alpha-Al<sub>2</sub>O<sub>3</sub>, pair made of a Mg substitutional on Al and a N substitutional on O, charge state -1, total spin 1/2, approximate point group C1 | PBEsol on HSE06 geometries | summed spin population Σρ(Al) 0.01 electrons | summed spin population Σρ(Mg) 0.02 electrons | summed spin population Σρ(N) 0.78 electrons | summed spin population Σρ(O) 0.19 electrons